Computed values

Q: What does PBE give for Ge₂Si (space group C2/m, monoclinic) (under biaxial strain of -0.5% in the (001) plane) (remark: without LO-TO splitting)?
A: The highest-frequency Γ mode without LO–TO splitting is 458 cm-1.

Task: estimate the LAK result for a 2D form of ordered Hf₀.₅Ti₀.₅AsBr (+4% in-plane biaxial strain) (remark: doubtful).
Answer: valence band maximum below the vacuum level 5.7 eV

Task: estimate the PBEsol result for A15 GaV₃ (space group Pm-3n, cubic).
Answer: near-Fermi-level density of states (DOS, window half-width ≈ 0.2 eV) 1.875 states/eV per atom

Q: What does PW91 give for a 2D form of NiO₂ (+3% in-plane biaxial strain) (remark: without LO-TO splitting)?
A: The highest-frequency Γ mode without LO–TO splitting is 609 cm-1.

Task: estimate the PBEsol result for STi (space group P6₃/mmc, hexagonal) (+3% strain along [11-20], no Poisson relaxation) (remark: without LO-TO splitting).
Answer: highest-frequency Γ mode without LO–TO splitting 349 cm-1

Task: estimate the PBE+U result for AlGeMnO₄ (space group Pnma, orthorhombic).
Answer: unit-cell edge length a 9.744 Å, b lattice parameter 6.223 Å and unit-cell parameter c 5.453 Å

Q: What does PBEsol give for C15 Au₂Na (-1.5% uniaxial strain parallel to [110])?
A: The near-Fermi-level density of states (DOS, window half-width ≈ 0.2 eV) is 0.228 states/eV per atom, the strain energy is 1.327 meV atom⁻¹ and the uniaxial tensile stress (negative in compression) is -1.567 GPa.

Task: estimate the r2SCAN result for CGe₂Si (space group P-4m2, tetragonal) (under biaxial strain of -2% in the (100) plane).
Answer: computed electronic band gap 0.0 eV